1. orthorhombic ordered La2AsTe0.5S0.5 (Imma): PET-OMAD-S (machine-learned potential) volume 29 Å^3/atom
2. cubic WMn2Si (Fm-3m): PET-OMat-S (machine-learned potential) volume 12 Å^3/atom
3. trigonal SrCa2O3 (P-3m1): MACE-MPA-0+D3(BJ) (machine-learned potential) volume 15 Å^3/atom
4. cubic LiVOsSn (F-43m): PBEsol volume 15 Å^3/atom